Relaxed structures from a DFT study of the gas-phase protolysis Hf(N(CH3)2)4 + (CH3)3CNH2 → Hf((CH3)3CNH)(N(CH3)2)3 + HN(CH3)2

They can include metastable forms and fragments. Learned potentials proposed many of the starting structures.

A free molecule (10 C, 28 H, 1 Hf and 4 N atoms, singlet), relaxed in ωB97X-D3(BJ):
43
pbc="F F F"
Hf 0.253 -0.474 0.318
C -1.178 1.568 -1.729
H -1.625 2.196 -2.515
H -0.199 1.216 -2.092
H -1.832 0.69 -1.592
C -1.026 2.346 -0.415
C -2.404 2.841 0.05
H -2.317 3.38 1.008
H -2.858 3.526 -0.685
H -3.085 1.989 0.202
C -0.092 3.546 -0.638
H 0.895 3.201 -0.982
H -0.5 4.245 -1.387
H 0.051 4.102 0.303
N -0.458 1.44 0.587
H -0.365 1.91 1.48
C 1.566 -1.411 -2.432
H 1.424 -0.799 -3.347
H 0.74 -2.139 -2.392
H 2.51 -1.978 -2.563
N 1.583 -0.6 -1.237
C 2.644 0.387 -1.235
H 2.576 1.08 -2.1
H 3.65 -0.078 -1.261
H 2.596 1.008 -0.321
C -2.735 -1.646 -0.008
H -3.161 -2.03 -0.957
H -3.225 -2.201 0.818
H -3.024 -0.588 0.088
N -1.298 -1.779 0.033
C -0.848 -3.156 -0.04
H -1.135 -3.642 -0.994
H -1.251 -3.775 0.786
H 0.256 -3.21 0.029
C 0.406 -1.268 3.21
H 0.646 -0.605 4.066
H -0.664 -1.125 2.975
H 0.528 -2.314 3.556
N 1.225 -0.977 2.049
C 2.636 -1.177 2.292
H 2.861 -2.221 2.591
H 3.22 -0.961 1.383
H 3.015 -0.518 3.1

The products' complex (12 C, 35 H, 1 Hf and 5 N atoms, singlet), relaxed in ωB97X-D3(BJ):
53
pbc="F F F"
Hf 0.374 0.188 -0.182
C 1.708 -2.445 -1.005
H 1.192 -3.428 -0.973
H 2.085 -2.235 0.01
H 2.589 -2.565 -1.669
N 0.831 -1.383 -1.453
C 0.342 -1.632 -2.79
H 1.169 -1.714 -3.525
H -0.323 -0.818 -3.114
H -0.234 -2.581 -2.854
C 0.385 1.998 -2.636
H 0.27 1.551 -3.645
H 0.19 3.086 -2.738
H 1.447 1.886 -2.352
N -0.473 1.371 -1.656
C -1.872 1.47 -1.998
H -2.098 1.003 -2.98
H -2.491 0.96 -1.242
H -2.22 2.523 -2.059
C 3.456 0.535 -0.451
H 3.992 1.508 -0.427
H 3.12 0.361 -1.486
H 4.203 -0.251 -0.215
N 2.331 0.5 0.457
C 2.742 0.61 1.836
H 3.509 -0.147 2.101
H 3.179 1.603 2.084
H 1.892 0.438 2.519
C 0.766 3.322 0.757
H 0.401 3.544 -0.256
H 0.668 4.229 1.379
H 1.822 3.029 0.687
N -0.017 2.198 1.292
C -1.435 2.562 1.426
H -1.831 2.783 0.426
H -1.576 3.452 2.067
H -2 1.715 1.836
C -0.934 -3.025 1.935
H -0.044 -3.249 1.327
H -0.593 -2.745 2.946
H -1.54 -3.943 2.02
C -1.729 -1.873 1.299
C -2.167 -2.273 -0.114
H -2.742 -1.458 -0.583
H -2.802 -3.173 -0.089
H -1.289 -2.477 -0.743
C -2.975 -1.577 2.149
H -3.556 -0.756 1.701
H -2.687 -1.278 3.172
H -3.628 -2.462 2.23
N -0.902 -0.664 1.22
H -0.852 -0.25 2.146
H 0.349 1.976 2.213

The reactants' complex (12 C, 35 H, 1 Hf and 5 N atoms, singlet), relaxed in ωB97X-D3(BJ):
53
pbc="F F F"
Hf -0.498 0.281 -0.466
C -0.996 2.097 1.944
H -1.789 1.33 2.008
H -0.516 2.151 2.945
H -1.503 3.07 1.779
N -0.061 1.782 0.889
C 0.955 2.792 0.722
H 1.599 2.898 1.621
H 0.521 3.791 0.512
H 1.616 2.543 -0.125
C -1.193 1.255 -3.373
H -2.231 1.174 -3.761
H -0.687 2.034 -3.982
H -0.686 0.298 -3.571
N -1.159 1.568 -1.961
C -1.805 2.837 -1.7
H -1.774 3.079 -0.627
H -1.313 3.671 -2.244
H -2.871 2.837 -2.013
C 1.943 0.166 -2.355
H 2.965 -0.162 -2.068
H 1.851 1.234 -2.092
H 1.878 0.102 -3.46
N 0.911 -0.604 -1.703
C 0.926 -1.994 -2.088
H 0.063 -2.53 -1.655
H 1.85 -2.522 -1.762
H 0.861 -2.125 -3.188
C -2.978 -1.246 -1.325
H -2.45 -0.976 -2.253
H -3.187 -2.335 -1.37
H -3.955 -0.721 -1.344
N -2.186 -0.898 -0.161
C -2.849 -1.266 1.066
H -2.275 -0.935 1.949
H -2.998 -2.363 1.157
H -3.854 -0.802 1.157
C 2.078 -2.683 2.473
H 2.289 -3.357 1.626
H 1.287 -3.142 3.089
H 2.99 -2.617 3.087
C 1.65 -1.296 1.976
C 2.744 -0.689 1.097
H 2.46 0.32 0.765
H 3.686 -0.616 1.662
H 2.922 -1.304 0.202
C 1.349 -0.376 3.159
H 1.05 0.615 2.793
H 2.238 -0.271 3.798
H 0.532 -0.783 3.779
N 0.407 -1.415 1.163
H 0.541 -2.149 0.473
H -0.347 -1.748 1.757
